Ge3Hf3N8 [R3] was studied in PBEsol, where its V/N equals 13 A^3/atom.

Within PBEsol, AlMg$_{7}$ [P-6m2] is found to have a heat of formation of 0.0 eV atom⁻¹.